Simulation summary

- (11-20)-oriented trigonal Al2PAs surface [P3m1, no. 156], 9.8 Å thick: hybrid DFT (HSE06) electron affinity 3.69 eV